DFT results

Task: estimate the HISS result for monoclinic Sn6Ru5Co (space group C2/m).
Answer: atomic volume 19.2 Å3/atom